Computed values

[r2SCAN+rVV10] BaLa3Sb2 (space group P4/nmm): volume = 35.0 Å³ per atom
[hybrid DFT (HSE06)] Mg2Sc2Sn2O9 (space group P-3c1): magnetic moment = 0.00 μB per atom
[DFT (r2SCAN)] orthorhombic HfNiAl intermetallic (space group Pnma): density = 9.43 g/cm³, cohesive energy = 5.49 eV/atom, states at Fermi level = 0.577 per eV per atom
[PBE0] monoclinic TlCa15ScSi7O32 (space group Pm): density = 3.34 g/cm³
[r2SCAN+rVV10] trigonal RePd2 intermetallic (space group P-3m1): density = 15.21 g/cm³, cohesive energy = 5.57 eV/atom, states at Fermi level = 0.93 per eV per atom
[hybrid DFT (HSE06)] trigonal strontium indium selenide Sr3In4Se5 (space group P-3m1): calculated least direct gap = 1.36 eV, calculated band gap with spin-orbit coupling = 1.20 eV
[r2SCAN+rVV10] SrBe4SnO7 (space group F-43m): shear modulus = 127 GPa, Young's modulus = 314 GPa
[DFT (r2SCAN)] tetragonal Sc8V7O28(NO4) (space group I-42m), (100) face: surface energy = 0.83 J/m²
[DFT (r2SCAN)] orthorhombic magnesium iridium germanide MgIr3Ge2 (space group Pnma): magnetic moment = 0.00 μB per atom
[DFT (r2SCAN)] monoclinic Ir3O6(O2) (space group P21/c): volume = 10.9 Å³ per atom
[DFT (r2SCAN)] Heusler YCu2In: magnetic moment = 0.00 μB per atom
[DFT (r2SCAN)] orthorhombic Lu2OCl4 (space group Pnna): formation energy = -2.84 eV per atom
[DFT (r2SCAN)] monoclinic Hf2Ta4Rh5Ir2Sb7 (space group C2), helium interstitial defect (He_i): change of the cell's net moment with one He atom added = 0.00 μB
[DFT (r2SCAN)] Rh3Ge2 (space group P-3m1): shear modulus = 68 GPa, Young's modulus = 184 GPa
[DFT (r2SCAN)] orthorhombic barium strontium iron nitride BaSr2Fe2N4 (space group Immm): largest atomic moment = 1.76 μB, magnetisation = 0.00 T, lead of parallel spins over the best other order = -321 meV per magnetic atom
[DFT (r2SCAN)] La3Zn3Ge2SbO14 (space group P321), (01-11) surface (remark: may be polar): surface energy = 1.24 J/m²
[DFT-PBEsol] rhombohedral AgNbO3 (silver niobium oxide) (space group R3c): formation energy = -1.88 eV per atom
[r2SCAN+rVV10] monoclinic Ba4Sb2Te (space group Cc): volume = 40.7 Å³ per atom
[r2SCAN+rVV10] orthorhombic calcium hafnium tin sulfide CaHf2SnS6 (space group Pmc21): formation energy = -1.65 eV per atom
[DFT (r2SCAN)] orthorhombic lithium thorium telluride Li2ThTe3 (space group Fddd): bulk modulus = 27 GPa
[RPBE] rhombohedral platinum telluride Pt2Te3 (space group R-3c), (0001) face, slab: large: adsorption energy of OOH by RPBE = 4.13 eV
[a learned potential, on slabs that it relaxed and DFT didn't] trigonal cesium zirconium bismuth nitride CsZr9Bi6N6 (space group P31m): mean surface energy of the equilibrium shape, from slabs that a learned potential relaxed and DFT didn't = 0.52 J/m², share of the equilibrium shape on its main form of face, from slabs that a learned potential relaxed and DFT didn't = 57 %, flatness of the equilibrium shape, from slabs that a learned potential relaxed and DFT didn't = 3.08, elongation of the equilibrium shape, from slabs that a learned potential relaxed and DFT didn't = 1, sphericity of the equilibrium shape, from slabs that a learned potential relaxed and DFT didn't = 0.74
[DFT (r2SCAN)] rhombohedral Ti4Fe3Co intermetallic (space group R-3m), (10-10) face: work function = 3.75 eV
[r2SCAN, against HSE06's band edges] YAlO3 (space group Pnma), interstitial Li: defect's donor level, below the conduction-band bottom = 1.19 eV, defect's deepest level, from the nearer band edge = 1.19 eV